DFT results

LDA run on CsO4Br (F-43m) (remark: without LO-TO splitting) finished: highest zone-center phonon = 834 cm-1
PBEsol+D3(BJ) run on MgIn2Te4 (P-42m) (remark: without LO-TO splitting) finished: highest zone-center phonon = 286 cm-1
r²SCAN run on In2Ga4AsP3Sb2 (C2) (remark: without LO-TO splitting) finished: highest zone-center phonon = 332 cm-1
r2SCAN+D3(BJ) run on Pt3SSe3Te2 (P3m1) (remark: without LO-TO splitting) finished: highest zone-center phonon = 302 cm-1